Compound, Space group, System, Functional, Result
Cu6SeS2, P4_12_12, "element: Cu, temperature: 600, vacancies: 0", "PET-MAD corrected by r2SCAN, by classical dynamics", "base-10 logarithm of the tracer self-diffusion coefficient of copper at 600 K with no defects introduced (value or upper bound) -4.86 log₁₀ of cm²/s; log10 partial ionic conductivity of copper at 600 K with no defects introduced (DFT-corrected force-field MD, value or upper bound) 0.68 S/cm; activation energy of copper self-diffusion in the defect-free crystal from molecular dynamics with a DFT-corrected interatomic potential 0.17 eV"
Cs3RbPtTe, Pmn2_1, (100) slab, r2SCAN+rVV10, surface energy σ 0.32 J m-2
Th2FeNiSb2, I-42d, -, r2SCAN+rVV10, theoretical electronic band gap 0.60 eV
Th4Si3Bi, R-3m, -, r2SCAN+rVV10, magnetic moment per atom 0.00 Bohr magnetons per atom
Pt2ZrIn, P63/mmc, -, r²SCAN, cell volume per atom 18.7 Å^3/atom
Sc4Zr3O12, P-1, -, G0W0 with spin-orbit coupling, theoretical electronic band gap 6.40 eV
LaIrBr, P-3m1, -, r²SCAN, enthalpy of formation -1.51 eV per atom
RhCu7Al6, R-3m, -, r²SCAN, magnetic moment per atom 0.00 Bohr magnetons per atom